Relaxed structures from a DFT study of a Ga vacancy near the interface of pseudomorphic Al0.25Ga0.75N on GaN(0001)

They can include metastable forms and reference structures, such as a clean host or a free molecule. Learned potentials proposed many of the starting structures, and made any amorphous part.

A periodic cell (Al40Ga279N320, charge +4, net moment 1 μB), relaxed in HSE06:
639
Lattice="12.7344 11.0283 0 -12.7344 11.0283 0 0 0 25.7721" pbc="T T T"
N 0.001 1.84 0.713
N -4.778 4.594 0.712
N -1.589 4.594 0.712
N 1.592 4.593 0.714
N 4.78 4.593 0.717
N -6.368 7.353 0.67
N -3.184 7.355 0.714
N 0 7.353 0.67
N 3.185 7.354 0.715
N 6.368 7.351 0.672
N -11.141 10.108 0.715
N -7.961 10.111 0.716
N -4.774 10.111 0.716
N -1.594 10.11 0.716
N 1.593 10.109 0.716
N 4.773 10.108 0.714
N 7.961 10.108 0.715
N 11.141 10.108 0.715
N -9.548 12.867 0.67
N -6.366 12.871 0.717
N -3.185 12.868 0.673
N -0.001 12.869 0.716
N 3.182 12.867 0.671
N 6.367 12.869 0.713
N 9.551 12.866 0.668
N -4.778 15.622 0.72
N -1.592 15.622 0.718
N 1.588 15.622 0.716
N 4.776 15.623 0.714
N -3.185 18.382 0.717
N -0.001 18.38 0.672
N 3.183 18.383 0.716
Ga -3.185 3.671 1.334
Ga -0.001 3.676 1.347
Ga 3.184 3.671 1.338
Ga -4.781 6.435 1.335
Ga -1.588 6.436 1.335
Ga 1.586 6.436 1.335
Ga 4.78 6.436 1.339
Ga -9.551 9.19 1.35
Ga -6.367 9.184 1.337
Ga -3.184 9.19 1.35
Ga -0.001 9.185 1.337
Ga 3.183 9.192 1.349
Ga 6.366 9.187 1.336
Ga -11.138 11.95 1.335
Ga -7.963 11.95 1.339
Ga -4.771 11.95 1.341
Ga -1.597 11.95 1.339
Ga 1.596 11.951 1.338
Ga 4.77 11.952 1.336
Ga 7.963 11.952 1.335
Ga 11.137 11.951 1.335
Ga -3.184 14.699 1.344
Ga 3.183 14.7 1.338
Ga 6.366 14.705 1.348
Ga -4.78 17.465 1.342
Ga -1.587 17.465 1.34
Ga 1.587 17.464 1.339
Ga 4.78 17.464 1.337
Ga 0 20.213 1.338
Ga 9.55 9.192 1.35
Ga -6.367 14.704 1.357
Ga 0 14.704 1.353
N -3.187 3.675 3.291
N -0.003 3.677 3.3
N 3.182 3.676 3.3
N -4.78 6.435 3.293
N -1.593 6.435 3.292
N 1.586 6.436 3.293
N 4.774 6.434 3.3
N -9.554 9.19 3.303
N -6.37 9.188 3.295
N -3.187 9.192 3.304
N -0.004 9.19 3.295
N 3.18 9.193 3.302
N 6.364 9.19 3.294
N 9.548 9.191 3.303
N -11.143 11.948 3.294
N -7.961 11.95 3.301
N 11.138 11.949 3.292
N -4.777 11.95 3.303
N -1.597 11.95 3.298
N 1.588 11.951 3.297
N 4.769 11.951 3.293
N 7.957 11.95 3.292
N -6.37 14.705 3.316
N -3.188 14.704 3.305
N -0.005 14.705 3.306
N 3.179 14.704 3.295
N 6.363 14.706 3.3
N -4.78 17.462 3.304
N -1.593 17.463 3.298
N 1.586 17.462 3.297
N 4.773 17.463 3.294
N -0.003 20.216 3.296
Ga -0.004 1.838 3.923
Ga -4.779 4.596 3.924
Ga -1.598 4.596 3.922
Ga 1.586 4.598 3.922
Ga 4.77 4.597 3.93
Ga -6.371 7.35 3.928
Ga -3.188 7.351 3.924
Ga -0.006 7.354 3.927
Ga 3.176 7.356 3.922
Ga 6.364 7.358 3.927
Ga -11.147 10.109 3.925
Ga -7.961 10.106 3.924
Ga -4.779 10.107 3.926
Ga -1.595 10.111 3.928
Ga 1.586 10.113 3.925
Ga 4.772 10.114 3.923
Ga 7.955 10.114 3.923
Ga 11.141 10.112 3.925
Ga -9.556 12.865 3.926
Ga -6.37 12.865 3.934
Ga -3.185 12.866 3.932
Ga -0.004 12.867 3.931
Ga 3.18 12.869 3.929
Ga 6.364 12.868 3.924
Ga 9.547 12.868 3.926
Ga -4.777 15.625 3.934
Ga -1.593 15.626 3.929
Ga 1.589 15.624 3.93
Ga 4.771 15.624 3.926
Ga -3.183 18.383 3.927
Ga -0.002 18.381 3.932
Ga 3.18 18.378 3.926
N -0.005 1.839 5.884
N -4.782 4.596 5.883
N -1.599 4.597 5.883
N 1.583 4.599 5.884
N 4.77 4.596 5.905
N -6.374 7.352 5.887
N -3.19 7.352 5.885
N -0.008 7.356 5.886
N 3.173 7.358 5.884
N 6.361 7.36 5.89
N -11.149 10.108 5.887
N -7.965 10.106 5.888
N -4.781 10.109 5.891
N -1.599 10.114 5.891
N 1.583 10.115 5.886
N 4.768 10.115 5.884
N 7.954 10.114 5.884
N 11.139 10.112 5.885
N -9.558 12.865 5.889
N -6.372 12.868 5.911
N -3.188 12.868 5.897
N -0.009 12.87 5.896
N 3.175 12.87 5.888
N 6.361 12.869 5.884
N 9.545 12.869 5.885
N -4.782 15.625 5.911
N -1.598 15.625 5.894
N 1.582 15.624 5.892
N 4.767 15.624 5.886
N -3.185 18.384 5.892
N -0.007 18.38 5.893
N 3.176 18.378 5.887
Ga -3.192 3.678 6.511
Ga -0.012 3.677 6.509
Ga 3.164 3.674 6.501
Ga -4.781 6.431 6.512
Ga -1.6 6.433 6.511
Ga 1.581 6.437 6.508
Ga 4.764 6.448 6.498
Ga -9.56 9.185 6.512
Ga -6.373 9.185 6.512
Ga -3.187 9.186 6.513
Ga -0.006 9.193 6.513
Ga 3.175 9.2 6.509
Ga 6.361 9.205 6.507
Ga 9.547 9.2 6.51
Ga -11.155 11.944 6.51
Ga -7.973 11.938 6.505
Ga -4.772 11.94 6.511
Ga -1.595 11.947 6.522
Ga 1.586 11.952 6.515
Ga 4.769 11.955 6.512
Ga 7.952 11.954 6.511
Ga 11.135 11.95 6.511
Ga -6.375 14.706 6.517
Ga -3.18 14.703 6.512
Ga -0.006 14.707 6.525
Ga 3.177 14.707 6.517
Ga 6.36 14.707 6.513
Ga -4.779 17.477 6.504
Ga -1.595 17.461 6.521
Ga 1.586 17.461 6.518
Ga 4.769 17.459 6.514
Ga -0.007 20.219 6.514
N -3.193 3.678 8.472
N -0.012 3.676 8.475
N 3.16 3.673 8.474
N -4.783 6.432 8.473
N -1.599 6.433 8.472
N 1.581 6.437 8.474
N 4.76 6.452 8.47
N -9.562 9.185 8.479
N -6.374 9.188 8.478
N -3.188 9.187 8.48
N -0.009 9.195 8.476
N 3.173 9.202 8.476
N 6.358 9.205 8.471
N 9.544 9.201 8.476
N -11.153 11.945 8.475
N -7.976 11.937 8.478
N -4.77 11.94 8.49
N -1.605 11.953 8.493
N 1.58 11.955 8.478
N 4.765 11.956 8.473
N 7.951 11.954 8.473
N 11.135 11.951 8.473
N -6.377 14.707 8.547
N -3.186 14.703 8.49
N -0.019 14.71 8.498
N 3.17 14.709 8.479
N 6.357 14.708 8.476
N -4.782 17.483 8.479
N -1.601 17.455 8.492
N 1.581 17.46 8.481
N 4.766 17.461 8.476
N -0.01 20.217 8.478
Ga 4.718 4.626 9.041
Ga -4.746 15.658 9.046
Ga -0.012 1.838 9.099
Ga -4.784 4.595 9.102
Ga -1.608 4.596 9.099
Ga 1.565 4.603 9.095
Ga -6.375 7.343 9.1
Ga -3.192 7.343 9.101
Ga -0.015 7.356 9.097
Ga 3.159 7.371 9.093
Ga 6.351 7.378 9.08
Ga -11.154 10.106 9.101
Ga -7.97 10.09 9.099
Ga -4.779 10.089 9.101
Ga -1.598 10.108 9.104
Ga 1.578 10.12 9.101
Ga 4.765 10.125 9.098
Ga 7.951 10.123 9.099
Ga 11.139 10.119 9.101
Ga -6.376 12.816 9.05
Ga -9.57 12.86 9.092
Ga -3.185 12.869 9.117
Ga -0.005 12.868 9.111
Ga 3.174 12.873 9.102
Ga 6.359 12.872 9.102
Ga 9.542 12.871 9.099
Ga -1.601 15.625 9.13
Ga 1.584 15.625 9.112
Ga 4.765 15.623 9.104
Ga -3.177 18.402 9.095
Ga -0.005 18.382 9.106
Ga 3.175 18.372 9.104
N 6.345 7.372 11.046
N -0.003 1.836 11.064
N -4.783 4.595 11.065
N -1.604 4.596 11.062
N 1.582 4.601 11.065
N 4.739 4.616 11.073
N -6.376 7.346 11.061
N -3.191 7.344 11.065
N -0.011 7.356 11.06
N 3.167 7.361 11.064
N -11.152 10.109 11.067
N -7.964 10.104 11.069
N -4.785 10.102 11.071
N -1.602 10.116 11.071
N 1.575 10.12 11.066
N 4.764 10.123 11.063
N 7.949 10.117 11.066
N 11.142 10.116 11.066
N -6.373 12.847 11.085
N -9.557 12.866 11.063
N -3.204 12.888 11.112
N -0.015 12.87 11.078
N 3.169 12.872 11.062
N 6.359 12.868 11.065
N 9.545 12.869 11.059
N -1.65 15.614 11.132
N 1.566 15.623 11.079
N 4.758 15.623 11.068
N -4.786 15.655 11.088
N -3.185 18.391 11.062
N -0.015 18.376 11.071
N 3.172 18.371 11.068
Ga -6.389 14.71 11.233
Ga -4.792 17.51 11.646
Ga -3.195 3.675 11.697
Ga -0.02 3.674 11.676
Ga 3.147 3.665 11.672
Ga -4.785 6.427 11.698
Ga -1.599 6.43 11.696
Ga 1.572 6.442 11.687
Ga 4.76 6.473 11.665
Ga -9.567 9.177 11.68
Ga -6.377 9.169 11.693
Ga -3.182 9.174 11.681
Ga -0.006 9.19 11.695
Ga 3.17 9.211 11.675
Ga 6.354 9.219 11.688
Ga 9.547 9.212 11.68
Ga -11.159 11.941 11.696
Ga -7.99 11.928 11.677
Ga -4.768 11.918 11.687
Ga -1.59 11.944 11.701
Ga 1.587 11.956 11.701
Ga 4.764 11.965 11.695
Ga 7.953 11.961 11.697
Ga 11.132 11.956 11.694
Ga -3.245 14.71 11.736
Ga -0.019 14.703 11.704
Ga 3.169 14.705 11.701
Ga 6.356 14.707 11.687
Ga -1.6 17.472 11.705
Ga 1.58 17.46 11.704
Ga 4.767 17.455 11.7
Ga -0.009 20.217 11.698
N 3.181 3.633 13.649
N -0.011 3.669 13.631
N 4.797 6.477 13.648
N -9.57 9.176 13.634
N -3.167 9.167 13.636
N 3.175 9.215 13.632
N 9.554 9.219 13.639
N 6.357 14.708 13.639
N -4.811 17.762 13.581
N -3.19 3.642 13.661
N -4.808 6.446 13.663
N -1.558 6.441 13.661
N 1.562 6.449 13.661
N -6.375 9.141 13.664
N 0.004 9.152 13.662
N 6.349 9.189 13.662
N -4.732 11.917 13.665
N -11.107 11.965 13.663
N -7.996 11.956 13.652
N -1.623 11.961 13.669
N 1.61 11.974 13.668
N 4.736 11.983 13.661
N 7.985 11.974 13.663
N 11.114 11.974 13.66
N -0.054 14.703 13.661
N 3.162 14.674 13.666
N -1.574 17.477 13.683
N 1.547 17.473 13.669
N 4.795 17.474 13.664
N -0.006 20.185 13.665
N -3.357 14.693 13.877
Ga -0.004 1.837 14.281
Ga -4.785 4.589 14.282
Ga -1.607 4.589 14.281
Ga 1.521 4.604 14.282
Al -6.374 7.324 14.27
Ga -3.18 7.324 14.284
Al -0.012 7.351 14.267
Ga 3.127 7.418 14.282
Al 6.314 7.421 14.276
Ga -7.99 10.031 14.287
Ga -4.754 10.004 14.292
Ga -11.149 10.105 14.283
Ga -1.582 10.081 14.287
Ga 1.58 10.125 14.284
Ga 4.755 10.148 14.276
Ga 7.957 10.133 14.276
Ga 11.154 10.132 14.278
Al -3.169 12.742 14.328
Al -9.564 12.853 14.28
Ga 0.002 12.865 14.3
Al 3.175 12.877 14.27
Ga 6.363 12.879 14.28
Al 9.548 12.873 14.266
Ga 1.581 15.622 14.288
Ga 4.768 15.618 14.283
Ga -3.135 18.435 14.286
Al 0.01 18.39 14.276
Ga 3.175 18.362 14.285
Ga 4.457 4.791 14.37
Ga -6.359 12.477 14.386
Ga -1.561 15.669 14.357
N -4.577 14.973 14.486
N -4.647 15.144 15.736
N 0.012 1.877 16.234
N -4.802 4.572 16.237
N -1.553 4.572 16.235
N 1.579 4.573 16.23
N 4.831 4.579 16.196
N -6.366 7.342 16.162
N 0.011 7.338 16.16
N -3.178 7.372 16.237
N 3.197 7.381 16.232
N 6.359 7.36 16.159
N -11.104 10.091 16.237
N -7.988 10.075 16.234
N -4.74 10.064 16.239
N -1.609 10.06 16.238
N 1.625 10.086 16.238
N 4.735 10.102 16.233
N 7.995 10.092 16.238
N 11.135 10.109 16.234
N -6.368 12.837 16.226
N -3.147 12.783 16.189
N -9.54 12.86 16.163
N 3.183 12.868 16.164
N 6.369 12.9 16.237
N 9.557 12.867 16.161
N 1.573 15.605 16.241
N 4.809 15.602 16.238
N -3.148 18.439 16.237
N 0.004 18.383 16.169
N 3.185 18.409 16.238
N 0.007 12.893 16.251
N -1.511 15.617 16.276
Ga -3.181 3.669 16.849
Al -0.001 3.673 16.847
Ga 7.971 11.971 16.85
Al -6.403 14.629 16.751
Ga -3.02 14.594 16.849
Al 6.371 14.705 16.844
Ga 3.157 3.636 16.87
Ga -4.78 6.425 16.851
Ga -1.58 6.426 16.851
Ga 1.583 6.435 16.855
Ga 4.78 6.464 16.883
Al -9.556 9.173 16.851
Ga -6.367 9.152 16.86
Al -3.169 9.16 16.854
Ga 0.015 9.161 16.855
Al 3.181 9.197 16.851
Ga 6.348 9.261 16.859
Al 9.585 9.256 16.85
Ga -11.146 11.941 16.854
Ga -8.007 11.904 16.88
Ga -4.729 11.889 16.894
Ga -1.543 11.891 16.878
Ga 1.616 11.944 16.858
Ga 4.767 11.971 16.853
Ga 11.143 11.97 16.851
Al 0.052 14.69 16.869
Ga 3.197 14.696 16.853
Ga -1.547 17.478 16.889
Ga 1.595 17.462 16.857
Ga 4.785 17.455 16.852
Ga -4.767 17.835 16.947
Ga 0.012 20.216 16.856
N -6.326 14.713 18.622
N 0.015 3.676 18.731
N -9.544 9.191 18.735
N -3.177 9.185 18.737
N 3.192 9.183 18.733
N 9.557 9.19 18.731
N 0.01 14.697 18.747
N 6.372 14.702 18.732
N -3.176 3.638 18.8
N 3.206 3.637 18.796
N -4.803 6.449 18.802
N -1.551 6.448 18.801
N 1.57 6.447 18.799
N 4.818 6.447 18.801
N -6.363 9.149 18.804
N 0.009 9.145 18.804
N 6.373 9.15 18.797
N -11.1 11.967 18.8
N -7.981 11.966 18.805
N -4.734 11.956 18.811
N -1.611 11.955 18.814
N 1.633 11.96 18.806
N 4.749 11.964 18.802
N 7.998 11.965 18.8
N 11.118 11.968 18.801
N -3.177 14.662 18.761
N 3.189 14.664 18.804
N -4.798 17.486 18.788
N -1.551 17.482 18.819
N 1.565 17.478 18.805
N 4.812 17.478 18.802
N 0.007 20.182 18.804
Ga 0.007 1.847 19.419
Ga -4.777 4.588 19.415
Ga -1.579 4.588 19.416
Ga 1.589 4.591 19.422
Ga 4.804 4.585 19.4
Al -6.362 7.342 19.416
Ga -3.178 7.349 19.418
Al 0.003 7.346 19.417
Ga 3.178 7.362 19.426
Al 6.353 7.366 19.436
Ga -11.127 10.105 19.421
Ga -7.96 10.092 19.428
Ga -4.762 10.082 19.431
Ga -1.59 10.089 19.428
Ga 1.603 10.101 19.422
Ga 4.766 10.112 19.424
Ga 7.974 10.116 19.423
Ga 11.15 10.115 19.422
Al -3.168 12.85 19.419
Al -9.547 12.86 19.422
Ga -6.354 12.872 19.403
Ga 0.016 12.866 19.431
Al 3.19 12.866 19.418
Ga 6.372 12.877 19.417
Al 9.557 12.869 19.413
Ga -4.766 15.607 19.393
Ga -1.562 15.618 19.425
Ga 1.6 15.619 19.427
Ga 4.79 15.616 19.417
Ga -3.144 18.408 19.448
Al 0.02 18.386 19.426
Ga 3.193 18.385 19.42
N 4.826 4.571 21.343
N 0.008 7.348 21.299
N -6.363 7.352 21.299
N 6.375 7.35 21.3
N -9.543 12.866 21.297
N -6.359 12.913 21.345
N -3.177 12.869 21.293
N 3.188 12.864 21.3
N 9.556 12.865 21.297
N -4.802 15.605 21.333
N 0.005 18.38 21.304
N 0.007 1.874 21.366
N -4.803 4.575 21.366
N -1.552 4.574 21.365
N 1.571 4.574 21.365
N -3.178 7.387 21.367
N 3.192 7.385 21.368
N -11.105 10.091 21.369
N -7.985 10.092 21.37
N -4.738 10.09 21.372
N -1.619 10.087 21.373
N 1.63 10.086 21.369
N 4.749 10.087 21.368
N 7.996 10.088 21.367
N 11.114 10.089 21.368
N 0.006 12.9 21.374
N 6.372 12.902 21.366
N -1.558 15.602 21.365
N 1.564 15.605 21.373
N 4.811 15.604 21.368
N -3.18 18.417 21.375
N 3.188 18.418 21.369
Ga -3.179 3.667 21.977
Al 0.006 3.675 21.979
Ga 3.193 3.665 21.977
Ga -4.779 6.434 21.979
Ga -1.58 6.434 21.979
Ga 1.587 6.435 21.983
Ga 4.788 6.432 21.98
Al -9.546 9.189 21.983
Ga -6.363 9.176 21.985
Al -3.178 9.185 21.984
Ga 0.006 9.177 21.983
Al 3.189 9.189 21.983
Ga 6.372 9.186 21.986
Al 9.556 9.196 21.987
Ga -1.592 11.948 21.984
Ga 1.607 11.948 21.984
Ga -11.131 11.951 21.982
Ga -7.959 11.953 21.978
Ga -4.762 11.951 21.977
Ga 4.773 11.953 21.981
Ga 7.971 11.955 21.98
Ga 11.139 11.954 21.98
Al -6.357 14.704 21.976
Ga -3.178 14.693 21.981
Al 0.008 14.701 21.984
Ga 3.19 14.694 21.982
Al 6.372 14.704 21.978
Ga -4.778 17.463 21.984
Ga -1.573 17.464 21.988
Ga 1.592 17.465 21.985
Ga 4.788 17.464 21.98
Ga 0.006 20.211 21.984
N -3.18 3.636 23.928
N 3.192 3.638 23.925
N 0.006 3.676 23.866
N 4.814 6.449 23.926
N -4.807 6.453 23.929
N -1.555 6.452 23.929
N 1.562 6.452 23.93
N 0.003 9.15 23.932
N 6.37 9.148 23.931
N -9.547 9.191 23.869
N -6.365 9.151 23.933
N -3.182 9.19 23.87
N 3.187 9.188 23.869
N 9.553 9.189 23.871
N -11.103 11.968 23.93
N -7.986 11.97 23.926
N -4.74 11.969 23.925
N -1.626 11.967 23.931
N 1.628 11.965 23.933
N 4.743 11.966 23.93
N 7.996 11.966 23.929
N 11.112 11.967 23.929
N -6.36 14.706 23.861
N -3.184 14.666 23.927
N 0 14.705 23.87
N 3.185 14.664 23.931
N 6.369 14.704 23.866
N -4.807 17.477 23.927
N -1.556 17.48 23.933
N 1.56 17.481 23.933
N 4.812 17.481 23.93
N 0.003 20.179 23.932
Ga 0.003 1.844 24.536
Ga -4.778 4.592 24.534
Ga -1.585 4.592 24.534
Ga 1.591 4.591 24.536
Ga 4.785 4.591 24.54
Al -6.365 7.351 24.545
Ga -3.182 7.356 24.536
Al 0.001 7.351 24.545
Ga 3.186 7.356 24.538
Al 6.37 7.351 24.547
Ga -11.135 10.107 24.538
Ga -7.961 10.107 24.537
Ga -4.768 10.106 24.538
Ga -1.594 10.105 24.538
Ga 1.598 10.106 24.538
Ga 4.772 10.107 24.538
Ga 7.966 10.108 24.539
Ga 11.142 10.108 24.538
Al -9.546 12.867 24.544
Ga -6.363 12.872 24.539
Al -3.182 12.866 24.547
Ga 0.002 12.871 24.538
Al 3.186 12.866 24.546
Ga 6.369 12.872 24.535
Al 9.553 12.867 24.543
Ga -4.777 15.62 24.544
Ga -1.585 15.619 24.541
Ga 1.59 15.62 24.538
Ga 4.782 15.62 24.536
Ga -3.181 18.386 24.54
Al 0.004 18.381 24.548
Ga 3.187 18.385 24.538
